Calculated properties

Crystal & Symmetry & Case & Functional & Remark & Result \\
\hline
amorphous In-Ga-Zn-O (In:Ga:Zn = 1:1:2) & - & nearest metal to an H on metal at an O vacancy holding one H (charge -1; with two electrons trapped on metals) & LAK ΔSCF on r2SCAN geometries & not checked against measurements; a learned potential made the glass; without the cell's charged background, about 0.2 eV higher per unit of positive charge; some sites may ionize in a larger cell; some sites include a lasting rearrangement of the glass; most sites are probably less stable than at charge +1 & average Zn 2p binding energy shift for 18 sites occupied by Zn, with respect to the Zn average in the defect-free film 0.09 eV; minimum Zn 2p core-level binding-energy shift over 18 Zn sites (relative to the Zn mean in the defect-free film) -0.61 eV; Zn 2p binding energy minus its mean over Zn atoms in the defect-free film, highest of 18 sites where the atom in question is Zn 0.61 eV \\
hydrogenated amorphous silicon carbide (SiC:H) with 42% H (modelled as Si40C44H60) & - & reaction Si-CH3 + HBr → Si-Br + CH4 of one molecule with one Si-CH3 bond, at one 1.89 Å bond picked as typical, with the attacked Si bonded to 4 C, and the leaving C to 3 H and 1 Si at angles of 111°, 111° and 112° to the bond & r2SCAN+rVV10 & this method missed its lab check on reaction energies; the glass is a bond-switching model & energy change on reaction (starting from the free gas and the empty glass, by-product lost to the gas phase, negative if energetically favoured) -1.30 eV \\
the reaction Mo((CH3)3CN)2(N(CH3)2)2* → Mo((CH3)3CN)2(CH3NCH2)(N(CH3)2)* + H* on Mo(321) precovered with 1.8 (CH3)3CN per nm² & - & 1.67 nm² cell & harmonic transition-state theory on rev-vdW-DF2 & this method missed its lab check on clean surfaces' barriers; it may split as it lands; may be too fast, as any rise to the separated fragments isn't counted & log10 k$_f$(200 °C) in s⁻¹ 8.2; log10 k$_f$(300 °C) in s⁻¹ 8.9; log10 k$_f$(400 °C) in s⁻¹ 9.4 \\
Ti diffusion along the Σ5 (210)[001] symmetric tilt grain boundary in bcc W & - & - & RPBE & the same calculation in r2SCAN missed its lab check & energy barrier for migration along [1-20] of the pair formed by Ti on a W site and a W vacancy 3.49 eV; migration activation energy E$_m$ of interstitial(cy) Ti parallel to [001] 0.74 eV \\
gas-phase ion-pair formation e⁻ + CoCp(chd) → Co(chd)⁺ + Cp⁻ + e⁻ & - & chd: 1,3-cyclohexadiene & r2SCAN-D4//ωB97X-D3(BJ) & not checked against measurements & thermodynamic threshold (T = 0 K) 8.85 eV \\
bare Au(111) substrate & - & ordered monolayer of the alkyne C6H10 (R-C≡CH → RCC* + ½ H2, R = butyl), 4.58 molecules per nm², 1 per cell & BEEF-vdW on rev-vdW-DF2 geometries & not checked against measurements; without the herringbone reconstruction & grafting energy per molecule from the vapour onto the ungrafted surface (favourable when negative) 0.44 eV; work function Φ of the uncoated substrate 5.34 eV \\
thermal ALD of Cu on Cu(111) from Cu(hfac)(cod), then O2, then NH3 & - & doses: 10 Pa for 2 s then 100 Pa for 10 s then 100 Pa for 10 s, with 5 s purges, cod: 1,5-cyclooctadiene, hfac: hexafluoroacetylacetonate & a mean-field microkinetic model on RPBE//rev-vdW-DF2 (worse than guessing on published processes) & this model missed its lab check; the precursor already loosens a ligand as it lands; the model has no sink for the precursor's carbon, so any that stays limits growth; saturation is unsure, as dense layers rebuild the surface; no growth of Cu; that may be false, as this functional puts deposition too far uphill & net per-cycle Cu growth at 300 °C 0.00 atoms/nm²; net per-cycle Cu growth at 400 °C 0.00 atoms/nm² \\
O adsorbed on clean Ta(110), coverage 19.6 nm⁻² & - & 0.92 nm² cell & r2SCAN+rVV10 & a rebuilt layer, which a real surface needn't reach & no. of broken back bonds (whole cell) 6 \\
a-In$_2$O$_3$ & - & O atom (bonded to 3 In; to 4 In without the defect; 1.90 Å from the defect) at an O vacancy (charge +2; the missing O was bonded to 4 In; nearest metals In at 2.3 Å, In at 2.5 Å, In at 2.5 Å, In at 2.7 Å and In at 3.7 Å) & HSE06 on r2SCAN geometries & such values missed their lab check; a learned potential made the glass & oxygen-17 quadrupolar coupling C_Q 5.93 MHz \\
polar orthorhombic (Pca21) HfO$_2$ with Y on 12.5% of the cation sites and W on 6.25% of the cation sites & - & stress-free, one quasi-random Hf26Y4W2O64 cell, uniform polarization reversal with the polar and spacer layers swapping roles & r2SCAN+rVV10 & not checked against measurements; another path to the same state is lower & energy barrier to polarisation reversal, ΔE$_b$ 71.1 meV per formula unit \\
β-Ga2O3 & C2/m & F on O's site next to Fe on Ga's site, charge +1, spin 5/2, on the O site with 3 Ga at a mean 1.91 Å and the Ga site with 6 O at a mean 2.00 Å, about C1 symmetry, nucleus: O with 3 Ga at 1.87 to 2.14 Å and 1 Fe at 2.02 Å, 2.02 Å from the atom with the most spin & r2SCAN on HSE06 geometries & - & ¹⁷O quadrupolar coupling constant C$_Q$ -2.46 MHz; local spin population from Voronoi analysis 0.106 electrons \\
shorted FeCAP made of (001)-oriented Pca21 Hf$_{0.5}$Zr$_{0.5}$O$_2$ and (111)-oriented, tantalum-terminated TaN electrodes & - & 8 cation planes thick, ordered alloy, rock-salt TaN strained to fit the film, abrupt single-domain model, polarization counted from cubic fluorite, with 1/2 O removed and 1/2 F added for each outermost cation at its top interface & PBEsol on r2SCAN+rVV10 geometries & not checked against measurements; an electrode reconstructed; such voltages were far off in lab checks, mostly with the wrong sign & built-in potential at zero displacement field (top minus bottom electron barrier) 0.05 V \\
otherwise clean Ge(001)-2×1, with one Ga atom as the first atom's partner in its dimer & - & reaction Cl* + H* → HCl(g) (recombinative desorption) at neighbouring atoms of two dimers in one row (Ge-Cl and Ge-H), 2.56 nm² cell & rev-vdW-DF2//r2SCAN+rVV10 & not checked against measurements & ΔE$_{rxn}$ (separated products) 1.49 eV; ΔE$_{rxn}$ (adsorbed products, before desorption) 1.47 eV; desorption energy of the gas-phase product 0.02 eV \\
(101)-oriented α-cristobalite SiO$_2$ with a single-silanol surface concentration of 4.9 × 10¹⁴ cm⁻² & - & intact adsorbed Al(NEt2)3, coverage 0.61 per nm² & r2SCAN on r2SCAN+rVV10 geometries & at best metastable, as a reacted form is lower & change in the vacuum energy level from the adsorbate-free to the adsorbate-covered surface -0.45 eV \\
t-ZrO$_2$ (001) slab in vacuum (P42/nmc, 6 cation layers) & - & indexed on a 3.6 × 3.6 × 5.2 Å cell, with 2 × (O replaced by 2 F) on each face per 26 Å² cell & LDA on r2SCAN+rVV10 geometries & not checked against measurements; the bare film is only metastable; it may have no barrier to the lower form; only metastable & E$_{sub}$ per substitution of 2 F for one O on the pristine slab, using HF and producing H$_2$O (negative when energetically favoured) -2.165 eV \\
nitrogen substituting for oxygen together with added fluorine near the amorphous HfO$_2$/amorphous In$_2$O$_3$ interface & - & 0.6 Å into the amorphous In2O3 from interface 1 & hybrid DFT (HSE06) & one site in one model; the defect moves or rebonds away from this site; its depth differs with its charge; this method missed its lab check & isotropic hyperfine coupling constant A$_{iso}$ of the 14N nucleus with the most spin density, charge state +3 43.8 MHz \\